DFT results

formula, space group, case, functional, remark, result, expt.
Ba2SrTi3O9, P4mm, +2.4% biaxial strain in the (001) plane, DFT (r2SCAN), doubtful, hole effective mass (harmonic mean over directions) 1.223 m_0, -
cubic KCdF3, Pm-3m, -, DFT (LDA), doubtful, hole effective mass (harmonic mean over directions) 0.929 m_0, -
ordered Hf₀.₇₅Zr₀.₂₅Se₂, I-42m, -, DFT (PBE), -, hole effective mass (harmonic mean over directions) 0.290 m_0, -
GaAl2N3, P3m1, -, DFT (PBE), -, hole effective mass (harmonic mean over directions) 0.712 m_0, -
HgTe₆Zn₅, P3m1, -, LAK, -, hole effective mass (harmonic mean over directions) 0.300 m_0, -
10H-silicon carbide, P3m1, uniaxial strain ∥ [1-100]: +3.6%, DFT (r2SCAN), -, hole effective mass (harmonic mean over directions) 0.658 m_0; uniaxial stress (tension positive) 17.07 GPa, unstrained SiC (phase not stated): hole mass 1 m_e (mean value)
GeS₄Sb₂, R3m, -, rVV10, doubtful: the gap is so narrow that the bands may be inverted, hole effective mass (harmonic mean over directions) 0.377 m_0, -
trisodium phosphate (Na₃PO₄), I-42m, using the Na₃VO₄ cell parameters, RPBE+U, doubtful, hole effective mass (harmonic mean over directions) 6.280 m_0, -
hexagonal gallium phosphide, -, -1% (0001) biaxial strain, TASK, -, hole effective mass (harmonic mean over directions) 0.302 m_0, "unstrained GaP (sphalerite, F-43m): hole mass 0.67 m_e"
Al₂N₆Sc₃Y, C2, "+2% biaxial strain in (001), no Poisson relaxation", DFT (PBEsol), -, hole effective mass (harmonic mean over directions) 0.395 m_0, -
BaHf₂O₆Sr, P4/mmm, -, revTPSS, doubtful, hole effective mass (harmonic mean over directions) 1.204 m_0, -
O₆PbSr₂Zr, P4/mmm, -, DFT (LDA), doubtful, hole effective mass (harmonic mean over directions) 0.814 m_0, -
Ga2PAs, P-4m2, -, revTPSS, -, hole effective mass (harmonic mean over directions) 0.163 m_0, -
BaSrCa2Ti4O12, I4/mmm, +1% biaxial strain in the (001) plane, DFT (PBE), doubtful, hole effective mass (harmonic mean over directions) 1.216 m_0, -
ordered Si₀.₂₅Ge₀.₇₅O₂, Immm, -1% (001) biaxial strain, PBEsol+D3, doubtful, hole effective mass (harmonic mean over directions) 1.277 m_0, -
InNa₂O₄Sc, P-3m1, -, DFT (PBE), doubtful, hole effective mass (harmonic mean over directions) 1.329 m_0, -
F₈PbSnSr₂, P4mm, -, DFT (LDA), -, hole effective mass (harmonic mean over directions) 3.362 m_0, -
GST124 (GeSb₂Te₄), -, two-dimensional (2D) nanosheet, rev-vdW-DF2, -, hole effective mass (harmonic mean over directions) 0.285 m_0; average in-plane Young's modulus of the sheet 81.58 N/m, -
tetragonal calcium chloride, -, -, DFT (LDA), -, hole effective mass (harmonic mean over directions) 2.047 m_0, -
BaCaO₆Ti₂, P4mm, -, r²SCAN+rVV10, doubtful, hole effective mass (harmonic mean over directions) 1.292 m_0, -
As₂Ga₃P, Cm, uniaxial strain ∥ [001]: +2.4%, DFT (PBE), -, hole effective mass (harmonic mean over directions) 0.103 m_0; energy difference ΔE with respect to the unstrained lattice 3.744 meV/atom; uniaxial stress (tension positive) 2.278 GPa, -
Ga4Se3S, P3m1, -, PBEsol+D3(BJ), -, hole effective mass (harmonic mean over directions) 0.291 m_0, -
ordered CuCl₀.₇₅Br₀.₂₅, P3m1, -, r²SCAN+D3(BJ), -, hole effective mass (harmonic mean over directions) 0.962 m_0, -
GeO₈Si₂Sn, Immm, -, PBEsol+D3, -, hole effective mass (harmonic mean over directions) 1.325 m_0, -